| Compound | Theory | Energy from the start [eV] |
|---|---|---|
| Si: silicon with 2 B added and 4 Si removed, in charge state −1, structure 6ad983 | PBEsol | -1.73 |